DFT results

Σ3 (112)[1-10] symmetric tilt CSL boundary in CsCl-type RhAl with Al substituted by S, A = 0.87 nm² per solute
functional: DFT-PBEsol
remark: not checked against measurements
segregation energy at the most stable site, relative to a substitutional site in bulk RhAl (negative = favorable segregation): -1.15 eV